## Y15WAu16 (Fm-3m)
r²SCAN results
incompressibility: 96 GPa

## Ta2Nb4C5 (C2/m)
r²SCAN results
net magnetization: 0.00 μB per atom

## PdSiSe3 (C2/m)
r²SCAN results
calculated bandgap: 0.48 eV

## BaCaSi (Pnma), temperature: 300, carriers: electrons, doping: 19
AMSET in r2SCAN with spin-orbit coupling results
AMSET-calculated electron mobility μe at 300 K: 114 cm2/V·s
Seebeck coefficient calculated with AMSET at 300 K and an electron concentration of 10¹⁹ cm⁻³: -164 uV/K
(S²σ)_max (n-type, T = 300 K, AMSET): 7.4 μW/(cm K²)

## AgCd2AlTe4 (I-42m)
r2SCAN with spin-orbit coupling results
overall single-axis fraction of the VBM spin texture (r2SCAN): 50 %
CB-edge spin splitting Δc from r2SCAN: 0.000 meV
coefficient of the k-linear term in the conduction-band-edge spin splitting calculated with r2SCAN: 0.02 eV Å
Rashba contribution to the spin texture at the conduction band edge (r2SCAN): 0.00 %
valley splitting at the valence band maximum (r2SCAN): 0.000 meV

## Bi11NiF36 (C2)
GGA-PBEsol results
enthalpy of formation: -2.31 eV/atom

## Cd2SnGeAs4 (I-4)
r2SCAN+rVV10 results
elongation of the Wulff shape: 1
flatness of the equilibrium crystal shape: 1.01
Wulff area ratio A_{hkl}/A_total for the dominant form: 32 %
mean surface energy of the equilibrium morphology: 0.731 J/m2
formation energy of a 5 nm nanoparticle: -0.004 eV/atom
particle sphericity from the Wulff construction: 0.96

## ScTi2N3 (P-3m1)
r²SCAN results
shear modulus G: 191 GPa
Young's modulus: 463 GPa